First-principles data

Calculations on Hf3AlB8 (P6/mmm) with Eliashberg theory (on r²SCAN's linear response, with PBEsol's spin-orbit correction) yield a Sommerfeld coefficient γ in r2SCAN, with any correction for spin-orbit coupling of 4.32 mJ/(mol K²), a superconducting temperature by anisotropic Eliashberg theory in r2SCAN, with any correction for spin-orbit coupling of 0.0 K, an electron-phonon coupling λ of 0.24, a superconducting temperature by isotropic Eliashberg theory in r2SCAN, with any correction for spin-orbit coupling of 0.0 K, a product of λ and the phonons' mean square energy in r2SCAN, with any correction for spin-orbit coupling of 802 meV² and a logarithmic mean energy of the phonons that couple of 42.2 meV.

With r²SCAN, Reuss's bound at 300 K, we obtain for Mg2VRh5B2 (No. 127) a Reuss bulk modulus at 300 K by r2SCAN of 194.6 GPa.

With DD-r²SCANH with spin-orbit coupling, we obtain for Ag3TaSe4 (No. 215) an excess of the least direct gap over the band gap by DD-r2SCANH of 0.45 eV.

Calculations on orthorhombic PbO with r²SCAN+rVV10 yield a bulk modulus of 29 GPa. When it is measured, the bulk modulus is 23 GPa (massicot, compression).

With Boltzmann equation in r²SCAN, we obtain for rocksalt MgS a share of the lattice thermal conductivity that is tunnelling between modes at 300 K by the Boltzmann equation in r2SCAN of 1.20 %, a ratio of the best direction's lattice thermal conductivity to the worst's at 300 K by the Boltzmann equation in r2SCAN of 1.00, a lattice thermal conductivity in its worst direction at 300 K by the Boltzmann equation in r2SCAN of 16.96 W/(m K), a mean width of the phonons, as a share of their frequency, in r2SCAN at 300 K of 1.3 % and a mean lattice thermal conductivity at 300 K by the Boltzmann equation in r2SCAN of 16.96 W/(m K).

With r²SCAN+U, we obtain for delafossite CuRhO2 a net magnetic moment of 0.0 μB/atom.

Calculations on the (31-1) surface plane of TbMoO4Cl (No. 12) with r²SCAN yield a surface energy of 0.5 J/m2.

Calculations on the (0001) surface plane of Bi2Sn2Te5 (No. 164) with r²SCAN+rVV10 yield a surface energy of 0.1 J/m2.

Calculations on ordered Hf0.2Zr0.8N (No. 166) with r²SCAN yield a volume of 12 Å³/atom.

Calculations on AlTa2O6 (No. 136) with r²SCAN yield a volume of 11 Å³/atom.

With HSE, we obtain for AgCuCdSiSe4 (No. 82) a theoretical band gap of 1.4 eV.

With GGA-PBEsol, we obtain for the (211) surface of ZnAl5O8 (F-43m) a surface energy of 0.3 J/m2.

With r²SCAN, we obtain for Ca3Ni4As4 (No. 71) a bulk modulus of 91 GPa.

Calculations on BaAgGe (No. 194) (spin-orbit: if heavy) with anisotropic Eliashberg theory in r²SCAN yield a superconducting temperature by anisotropic Eliashberg theory in r2SCAN, with any correction for spin-orbit coupling of 1.2 K.

With r²SCAN, from the optical spectrum, we obtain for CaTaB4 (No. 55) a plasma energy of the free electrons of 2.89 eV.

Calculations on the (10-3) surface plane of Pd3AgBi (No. 11) with GGA-PBEsol yield a work function of 4.7 eV.

Calculations on Zr4Al2S (No. 38) with r²SCAN+rVV10, from the optical spectrum yield a plasma energy of the free electrons of 3.03 eV.

Calculations on HfGeO4 (I41/a) (temperature: 300, grain: 20, mass of: Hf, mass: 89.0) with Boltzmann equation in r²SCAN, with Hf's mass set to 89 yield a share of the lattice thermal conductivity that is tunnelling between modes at 300 K by the Boltzmann equation in r2SCAN, with one element's mass changed of 2.70 %, a share of the heat-carrying phonons' scattering that is by four-phonon collisions at 300 K by the Boltzmann equation in r2SCAN, with one element's mass changed of 1.9 %, a free path beyond which half of the heat is carried at 300 K by the Boltzmann equation in r2SCAN, with one element's mass changed of 36.2 nm, a lattice thermal conductivity along a at 300 K by the Boltzmann equation in r2SCAN, with one element's mass changed of 16.44 W/(m K), a lattice thermal conductivity along b at 300 K by the Boltzmann equation in r2SCAN, with one element's mass changed of 16.44 W/(m K) and a lattice thermal conductivity along c at 300 K by the Boltzmann equation in r2SCAN, with one element's mass changed of 10.13 W/(m K).

With r²SCAN+U, for one domain at 0 K, we obtain for Li4Al3Cr3Sb2O16 (No. 8) a size of the longitudinal piezoelectric coefficient d along c of 0.6 pC/N.

Calculations on Ca3Ni8Pt (No. 166) with GGA-PBEsol yield a formation energy of -0.3 eV/atom.

With HSE, we obtain for ZrNb3O6 (R-3) a theoretical least direct gap of 2.19 eV and a theoretical band gap with spin-orbit coupling of 1.93 eV.

Calculations on TiPt4Zn3 (No. 51) with r²SCAN yield a volume of 14 Å³/atom.

Calculations on tetradymite (Bi2Te2S) (No. 166) with AMSET without the carriers' screening of phonons (r²SCAN's bands fitted to HSE06's, with spin-orbit coupling) yield a Seebeck coefficient with 10¹⁹ holes per cm³ at 600 K by AMSET of 170 μV/K and a rate at which polar phonons scatter holes in the pure crystal at 600 K of 133.6 per ps.

Calculations on BaLa2O2 (No. 139) with GGA-PBEsol yield a density of 4.57 g/cm³, an energy above competing phases of 124 meV/atom and a states at Fermi level of 0.95 per eV per atom.

Calculations on Pd3Bi2S2 (No. 12) with r²SCAN+rVV10 yield a volume of 21 Å³/atom.

Calculations on CaV5O7 (No. 4) with r²SCAN+U yield a formation energy of -2.5 eV/atom.

With r²SCAN+rVV10, we obtain for Na10CaSn12 (I-43m) a shear modulus of 12 GPa and a Young's modulus of 32 GPa.

Calculations on Ca2CdP2 (No. 36) with r²SCAN with independent particles and HSE06's gap yield a spread of the onset of absorption between polarisations of 0.07 eV and an electronic permittivity by independent particles of 8.26.

With r²SCAN, from the Fermi surface, we obtain for Lu4Ni2C5 (Pmm2) a mean plasma frequency of 2.79 eV.

With Boltzmann equation in r²SCAN+rVV10, we obtain for MgZn2Te3 (No. 44) a share of the lattice thermal conductivity that is tunnelling between modes at 300 K by the Boltzmann equation in r2SCAN of 0.64 %, a ratio of the best direction's lattice thermal conductivity to the worst's at 300 K by the Boltzmann equation in r2SCAN of 1.13, a lattice thermal conductivity in its worst direction at 300 K by the Boltzmann equation in r2SCAN of 12.80 W/(m K), a mean width of the phonons, as a share of their frequency, at 300 K by the Boltzmann equation in r2SCAN of 1.06 % and a mean lattice thermal conductivity at 300 K by the Boltzmann equation in r2SCAN of 13.40 W/(m K).

Calculations on Ga2SnTe (I-42d) with a fit to the RPA's screening (on r²SCAN's bands) yield an inverse range of the screening of 1.12 Å⁻¹.

Calculations on Sc2Ti2O7 (No. 12) with r²SCAN yield a density of 3.44 g/cm³, an energy above competing phases of 10 meV/atom and a cohesive energy of 6.94 eV/atom.